crystal & symmetry & system & method & remark & ΔE$_f$ [eV] \\
\hline
Hf$_4$FePt & P4/mcc, #124 & neutral O in an interstitial position, 24-atom cell, from the pure elements & LDA & doubtful: it includes the strain energy of another functional's geometry & -5.4 \\
Sr$_3$NiAl$_3$Ge$_2$ & P31m, #157 & neutral native Al interstitial, 27-atom cell, from the pure elements & mBEEF & doubtful: it includes the strain energy of another functional's geometry & -0.1 \\
Mn$_3$FeAl$_4$ & P4/mmm, #123 & neutral Mn vacancy (next to 8 Al and 6 Mn), 32-atom cell, from the pure elements & PBEsol & - & 0.8 \\
Sr$_2$Au$_6$Ge$_3$ & P31m, #157 & neutral Sr vacancy, 33-atom cell, from the pure elements & PBEsol & doubtful & 3.4 \\